Computed values

With HSE06, we obtain for Sr2La2Mg2TaSbO12 (P21) a HSE06 integrated intensity of the strongest infrared band of 1136 km/mol per formula unit, a total IR intensity per unit volume (HSE06) of 64.20 km/mol per Å³, a HSE06 IR intensity ratio I_max/ΣI of 7 % and an ω_max(Γ) in HSE06 without LO-TO splitting of 800 cm-1.